First-principles data

CoNiInSb in P21, (100) surface, 19.4 Å film; r2SCAN-L; electron work function: 4.4 eV
SrGeOSe<sub>2</sub> in P2<sub>1</sub>2<sub>1</sub>2<sub>1</sub>, No. 19; r2SCAN+rVV10; formation energy: -1.7 eV/atom
intermetallic AuGa<sub>2</sub>, (111)-oriented film, ca. 10 Å thick; DFT-LDA (remark: doubtful); electron work function: 4.5 eV
intermetallic RbMgBi(100) surface in P4/nmm, No. 129, 7.4 Å thick film; revTPSS (remark: doubtful: it includes the strain energy of another functional's geometry); specific surface energy: 0.4 J/m²
lanthanum rhodium gallium silicide La<sub>2</sub>Rh<sub>3</sub>GaSi<sub>4</sub> in P-4m2, No. 115, V<sub>Si</sub><sup>×</sup> (site 2 of 3), 30 atoms per supercell, pure elements as reference; HSE06 hybrid DFT (remark: doubtful: it includes the strain energy of another functional's geometry); E<sub>f</sub>: 2.1 eV
B2 ThSe(110) surface, 10.2 Å thick film; TASK; density of states within about 0.2 eV of the Fermi energy: 0.548 states/eV per atom
In3Ga3N5As in Cm, C substituting for N (site 4 of 5), 1 in 15; r2SCAN meta-GGA; cell length a: 13.16 Å; lattice parameter b: 3.405 Å; unit cell dimension c: 8.429 Å; mean dopant-site bond length (CN = 4): 2.113 Å; atomic volume change ΔΩ/Ω<sub>0</sub>: -0.368 %
vanadium tin oxide VSnO<sub>4</sub> in I4<sub>1</sub>md, No. 109, (110) surface plane, 6.9 Å thick film; HSE06 hybrid DFT; highest spin moment of any atom: 0.965 μB
Hf2Pt3Pd3 in P63/mmc, neutral Hf vacancy (site 1 of 2), 32-atom cell, from the pure elements; PET-MAD-S 1.6 (machine-learned potential); E<sub>f</sub>: 5.4 eV
intermetallic Mn<sub>5</sub>Co in Cmmm, No. 65; DFT (PBEsol) (remark: doubtful); mean atomic volume: 11 Å³/atom
lanthanum palladium manganese germanide LaPdMnGe<sub>2</sub> in I-4m2, No. 119; DFT (PBEsol); density of states within about 0.4 eV of the Fermi energy: 0.582 states/eV per atom; spin polarization around the Fermi energy: -3.35 %; highest spin moment of any atom: 3.357 μB
cadmium mercury zinc sulfide CdHg<sub>2</sub>ZnS<sub>4</sub> in P3m1, No. 156, Bi<sub>Cd</sub>, 1 in every 4 substituted; r2SCAN meta-GGA; substitution energy: 2.5 eV
hafnium tantalum nitride HfTa<sub>3</sub>N<sub>6</sub> in P2<sub>1</sub>/m, No. 11, C<sub>N</sub> (site 6 of 6), 1 in every 24 substituted; r2SCAN meta-GGA; density of states within about 0.4 eV of the Fermi energy: 0.148 states/eV per atom
intermetallic NaSrBi, (10-10)-oriented film, ~7 Å thick, indexed on the ordered crystal's axes, outermost Sr replaced by Ca; DFT (PBEsol); EA: 3.3 eV
intermetallic Au<sub>5</sub>Cu<sub>3</sub> in Cmmm, No. 65; r2SCAN meta-GGA; density of states within about 0.4 eV of the Fermi energy: 0.284 states/eV per atom
tungsten molybdenum silicide WMo<sub>4</sub>Si<sub>3</sub> in I4/mcm, No. 140, (101) surface plane, 6.6 Å thick film; HSE06 hybrid DFT (remark: doubtful: it includes the strain energy of another functional's geometry); specific surface energy: 2.6 J/m²
lead tin oxide PbSnO<sub>3</sub> in R3c, No. 161; DFT (PBEsol); bulk modulus K: 131 GPa
magnesium rhodium nickel carbide MgRh<sub>2</sub>NiC in P4/mmm, No. 123, V<sub>Mg</sub><sup>×</sup>, 30 atoms per supercell, pure elements as reference; SevenNet-0 (machine-learned potential); E<sub>f</sub>: 2.9 eV
Ba<sub>2</sub>CuAsO in P2<sub>1</sub>/m, No. 11; DFT (PBEsol); computed bandgap energy: 0.5 eV
lithium calcium iodide Li<sub>2</sub>CaI<sub>4</sub> in C2/m, No. 12, (110) surface plane, 13.0 Å thick film; SevenNet-0 (machine-learned potential); specific surface energy: 0.1 J/m²
tin zirconium selenide Sn<sub>2</sub>Zr<sub>3</sub>Se<sub>8</sub> in C2/m, No. 12; r2SCAN meta-GGA; electron effective mass m*: 0.40 m₀
niobium molybdenum oxide NbMoO<sub>4</sub> in I-4m2, No. 119, V<sub>O</sub><sup>×</sup> (next to 2 Mo and 1 Nb), 30-atom host supercell; r2SCAN+rVV10; density of states within about 0.4 eV of the Fermi energy: 0.288 states/eV per atom
MgHgZn2Te4 in R3m, In substituting for Zn (site 2 of 2), 1 in 8; HSE06 hybrid DFT; computed energy of the lowest unoccupied state relative to the highest occupied state: 0.000 eV
MoAl4 in Cm, Zn substituting for Al (site 1 of 7), 1 in 24; DFT (PBEsol); substitution energy: 0.9 eV